Calculated properties

HSE06 gives the F–vacancy complex (F_O–V_Ga) in monoclinic Ga2O3 (charge +1, spin 3/2, on the Ga site with 4 O at a mean 1.84 Å and the O site with 3 Ga at a mean 1.91 Å, about Cs symmetry, nucleus: Ga with 6 O at 1.91 to 2.12 Å, 4.51 Å from the atom with the most spin) (remark: the ground state is unsure; the isotropic part lacks core polarization) a gallium-69 hyperfine parameter along the principal axis of weakest coupling of -26.2 MHz, a ⁶⁹Ga A-tensor eigenvalue of intermediate magnitude of -27.3 MHz and a largest-magnitude principal value of the ⁶⁹Ga hyperfine tensor of -27.7 MHz.
HSE06 on r2SCAN geometries gives a Zn atom (bonded to 4 O; 3.87 Å from the defect) at an O vacancy holding two H (charge 0; as two H on metals; the missing O was bonded to 4 Zn; nearest metals Zn at 1.9 Å, Zn at 2.0 Å, Zn at 2.1 Å, Zn at 2.1 Å and Zn at 3.7 Å) in amorphous In-Ga-Zn oxide (In:Ga:Zn = 1:1:4) (remark: such values missed their lab check; a learned potential made the glass; includes a lasting rearrangement of the glass) a ⁶⁷Zn quadrupole coupling constant (C_Q) of 34.9 MHz.
LAK ΔSCF on r2SCAN geometries predicts that an O atom (neighbours Zn at 2.05 Å (which has 4 O), In at 2.13 Å (5 O), In at 2.14 Å (5 O), In at 2.24 Å (5 O)) in amorphous InGaZnO4 cooled from the melt at 270 K/ps (defect-free, melt-quenched sample 8) (remark: not checked against measurements; a learned potential made the glass) has an O 1s core-level shift (CLS) from the mean O binding energy in the pristine film of 0.77 eV.
ωB97M-V/C-PCM//B3LYP-D4 gives low-k OSG Si-O scission by F⁻(aq) with NH4⁺(aq) (cluster model Si(OSiH3)2(CH3)-OSiH3) (associative route in 1 M pre-associated etchant with 3 extra explicit solvent waters, an alternative to the lowest-lying route located) (remark: this method missed its lab check) an overall free-energy barrier ΔG‡ (25 °C, largest climb from the reactants or any earlier minimum) of 78.8 kJ mol⁻¹.
r2SCAN+rVV10//rev-vdW-DF2 gives CH3C(CH3)OH* → CH3C(CH3)O* + H* on W(110) (remark: the same calculation in rev-vdW-DF2 missed its lab check) a forward barrier E_a,fwd, referenced to the adsorbed reactant of 0.62 eV.
HSE06 gives Si on Hf's site next to a vacancy of O in HfO2 (Pca21) (in its lowest form at each charge) (remark: not checked against measurements) a lowest of the three principal elastic dipole components, charge +2, Fermi level pinned to the VBM (positive = lattice dilation) of -12.2 eV, a median eigenvalue of P_ij for q = +2 and E_F = E_v (positive = lattice expansion) of -3.0 eV and a largest principal value of the elastic dipole tensor in charge state +2 with the Fermi level at the VBM (positive for lattice expansion) of 5.1 eV.
rev-vdW-DF2 predicts that PtCl(CO)(ads) on PtSi(011) (b < a < c setting) with outermost Si layer has a shortest adsorbate-to-substrate Pt–Si bond distance of 2.27 Å, a shortest Pt-Pt bond length at the adsorbate/surface interface of 2.85 Å, a shortest adsorbate-to-substrate Cl–Si bond distance of 2.19 Å, a d_Pt–C of the adsorbed species of 1.87 Å, a d_C–O of the adsorbed species of 1.15 Å and a d_Pt–Cl of the adsorbed species of 2.59 Å.
r2SCAN+rVV10 predicts that the reaction SiMe3* → SiMe2* + Me* (further dissociation; following SiMe3(NMe2) → SiMe3* + NMe2*; the grafted Si is bonded to three Co of the surface) on uncovered Co(0001) surface (slab model with a 0.84 nm² lateral cell) has a Bader partial charge of the reacting cobalt atom at the transition state of -0.08 e, a Bader partial charge of the reacting silicon atom at the transition state of 1.88 e and a Bader partial charge of the reacting carbon atom at the transition state of -0.47 e.